Computed values

formula  symmetry  theory  remark  formation energy [eV/atom]
trirutile ZnTa$_2$O$_6$  -  WC  doubtful: it includes the strain energy of another functional's geometry  -2.57
trigonal ordered VS$_{1.5}$Te$_{0.5}$  P3m1, #156  rVV10  -  -0.78
tetragonal NbPd$_2$Al  P4/mmm, #123  DFT (LDA)  -  -0.66
orthorhombic AgCu  Pmma, #51  SCAN  doubtful: it includes the strain energy of another functional's geometry  0.12
hexagonal TiPtCu  P$\bar{6}$m2, #187  DFT (PBEsol)  -  -0.51
PtCuAl6  P4/mmm  PET-MAD-S 1.6 (machine-learned potential)  -  -0.31
trigonal CrZrAs$_2$  P$\bar{3}$m1, #164  r2SCAN+rVV10  -  -0.87
orthorhombic ordered ZrAl$_{0.5}$In$_{0.5}$  Pmmm, #47  DFT (r2SCAN)  -  -0.45